With HSE06, we obtain for As on Si's site next to C on Si's site in diamond cubic Si (Fd-3m) (in its lowest form at each charge) (remark: the pair may not be bound) a hydrostatic strain-induced shift in formation energy for charge state q = +1 at ΔV/V = -1.5%, with E_F at the valence band maximum of -200 meV, a hydrostatic strain-induced shift in formation energy for charge state q = +1 at ΔV/V = +1.5%, with E_F at the valence band maximum of 192 meV, a ΔE_f at -2% biaxial strain in the (001) plane, lowest-energy defect orientation, q = +1, E_F = E_VBM of -249 meV, a ΔE_f at +2% biaxial strain in the (001) plane, lowest-energy defect orientation, q = +1, E_F = E_VBM of 482 meV, a change in defect formation energy at -1% strain under uniaxial stress along [110] for charge state +1, most favorable orientation, Fermi level at the VBM of -9 meV and a change in defect formation energy at +1% strain under uniaxial stress along [110] for charge state +1, most favorable orientation, Fermi level at the VBM of 110 meV.